perovskite SrTiO3 with 2 N for O and 1 O vacancy in 4 formula units, lowest arrangement found, stress-free, space group P1 by HSE06 on r2SCAN+rVV10 geometries (remark: not checked against measurements) => computed band-gap energy 2.92 eV
antipolar Pbca polymorph of ZrO2 with silicon on 12.5% of the metal sites (each cation plane normal to the polar phase's b axis filled before the adjacent one is started), fully relaxed Zr28Si4O64 supercell by DFT (LDA) (remark: not checked against measurements) => computed band-gap energy (counting any defect levels) 3.20 eV
bulk polar (Pca21) Hf0.5Zr0.5O2, ordered alloy, at -2% biaxial strain in its (111) plane by LDA on r2SCAN+rVV10 geometries (remark: not checked against measurements) => computed band-gap energy 4.00 eV
dual cation-doped m-Hf0.5Zr0.5O2 (P21/c) with Y on 6.25% and Sc on 6.25% of cation sites and charge-compensating vacancies on 3.12% of O sites, fully relaxed, single Hf14Zr14Y2Sc2O62 SQS by DFT-HSE06 (remark: not checked against measurements) => computed band-gap energy (counting any defect levels) 5.30 eV
P21/c Hf0.5Zr0.5O2 with 3.12% of the cations replaced by Gd and 3.12% by Ta, fully relaxed, single Hf15Zr15GdTaO64 SQS by HSE06 on r2SCAN+rVV10 geometries (remark: not checked against measurements; 4f levels left out) => computed band-gap energy (counting any defect levels) 5.23 eV
Al-substituted polar orthorhombic HfO2 with Al on 6.25% of cation sites and 1.56% of the O sites vacant to compensate it, (001)-oriented film at +2% biaxial strain, single Hf30Al2O63 special quasirandom structure by DFT-PBEsol (remark: not checked against measurements) => computed band-gap energy (counting any defect levels) 3.69 eV
polar orthorhombic (Pca21) Hf0.5Zr0.5O2 with Gd on 6.25% of the cation sites and Ta on 6.25% of the cation sites, stress-free, single Hf14Zr14Gd2Ta2O64 special quasirandom structure, collective polarization reversal through the nonpolar tetragonal intermediate by HSE06 on r2SCAN+rVV10 geometries (remark: 4f levels left out) => computed band-gap energy (at the transition state) 5.47 eV
Y-doped antipolar orthorhombic Pbca Hf0.5Zr0.5O2 with 6.25% Y on the cation sites and 1.56% charge-compensating O vacancies on the O sites, in-plane lattice fixed to the polar phase's (111) plane at +1% biaxial strain, most stable orientation of this phase, one Hf15Zr15Y2O63 special quasirandom structure by HSE06 on r2SCAN+rVV10 geometries (remark: not checked against measurements) => computed band-gap energy (counting any defect levels) 5.10 eV
antipolar orthorhombic (Pbca) HfO2 with Be on 6.25% of the cation sites and compensating vacancies on 3.12% of the O sites, stress-free, one quasi-random Hf30Be2O62 cell by DFT-r2SCAN (remark: not checked against measurements) => computed band-gap energy (counting any defect levels) 4.56 eV
AlN (wurtzite), In content 33.3% of cation sites, (0001) film, εxx = εyy = -1%, single SQS cell (Al32In16N48), lowest unconstrained switching pathway found, 48 f.u. switched by HSE06 on r2SCAN+rVV10 geometries => computed band-gap energy (at the transition state) 2.90 eV
rutile phase of TiO2, (100) film at +0.5% biaxial strain, space group Pnnm by DD-PBE0 on r2SCAN+rVV10 geometries (remark: not checked against measurements) => computed band-gap energy 2.99 eV
180° domain wall of (100) orientation in HfO2 in its polar orthorhombic Pca2_1 structure, -2% biaxial strain ⊥ polar axis, tetragonal motif kept, polar layers shifted half a cell by r2SCAN+rVV10 (remark: not checked against measurements) => computed band-gap energy (of a single domain, on the supercell's k-mesh) 4.97 eV, computed band-gap energy (with the walls, on the supercell's k-mesh) 4.87 eV, ΔE_VBM relative to a single domain 0.06 eV, conduction band edge relative to a single domain's -0.04 eV